DFT results

Within r2SCAN meta-GGA, Zn segregated at the fcc Cu Σ5 (310)[001] symmetric tilt GB (boundary loaded with 1.24 solute atoms per nm²) (remark: this method missed its lab check) is found to have a minimum segregation energy over all sites, relative to the most stable bulk Cu site (negative if bound) of -0.18 eV.